{"formula": "α-Al2O3(0001) bearing 15.3 bridging OH per nm² (hydroxylated)", "case": "reaction O-SiH(NMe2)2* + H2O → O-SiH(NMe2)(OH)* + HNMe2 (co-reactant's ligand exchange; following O-H* + SiH(NMe2)3 → O-SiH(NMe2)2* + HNMe2; the grafted Si is bonded to one O of the surface), computational cell spanning 1.37 nm^2", "xc": "rev-vdW-DF2//r²SCAN+rVV10", "remark": "r2SCAN+rVV10 missed its lab check on barriers; a higher saddle may lie on the way", "activation energy from the adsorbed state [eV]": 1.82, "transition-state energy relative to the separated reactants [eV]": 1.16, "reverse activation energy relative to the adsorbed products [eV]": 2.42}
{"formula": "Si(111), with one Cl on each top Si atom", "case": "etch step (*Si)3SiCl + H(g) → (*Si)2SiHCl + *Si• (H• breaking the Si-Si back bond), 1.15 nm² cell", "xc": "RPBE//r²SCAN+rVV10", "remark": "r2SCAN+rVV10 missed its lab check on barriers; semilocal DFT tends to lower or remove radicals' barriers; the saddle may be that of another motion", "activation energy from the adsorbed state [eV]": 0.41, "transition-state energy relative to the separated reactants [eV]": 0.49, "energy barrier for the back reaction [eV]": 0.79, "highest overall barrier between any state and a later state on the energy profile [eV]": 0.49}